Simulation summary

## Zn2WO5 (Cmcm)
r²SCAN results
E_f: -1.93 eV/atom

## triclinic CrSiTeO7 (P-1, #2)
r2SCAN+rVV10 results
E_f: -1.91 eV/atom

## SrZnSb3 (P4/nmm)
r²SCAN results
E_f: -0.36 eV/atom

## hexagonal Sn2Si (P63/mcm, #193)
r²SCAN results
E_f: 0.09 eV/atom

## Zn3(PO4)2 (P21/c)
r²SCAN results
E_f: -2.11 eV/atom
experiment: Zn3(PO4)2 (phase not stated): formation enthalpy = -2892 kJ/mol (298 K)

## hexagonal Mn2VS3 (P-6m2, #187)
r2SCAN+rVV10 results
E_f: -1.14 eV/atom

## tetragonal CsMgMnBi2 (I-4m2, #119)
r²SCAN results
E_f: -0.38 eV/atom

## VFe (Pm-3m)
r²SCAN results
E_f: -0.06 eV/atom

## trigonal NiPd3Cu2 (P-3m1, #164)
GGA-PBEsol results
E_f: -0.03 eV/atom

## hexagonal LaNbGe3 (P63/mmc, #194)
r²SCAN results
E_f: -0.68 eV/atom

## orthorhombic SrTiNb2N5 (Immm, #71)
r²SCAN results
E_f: -1.30 eV/atom

## ZrAs2O5 (C2/m)
r2SCAN+rVV10 results
E_f: -2.13 eV/atom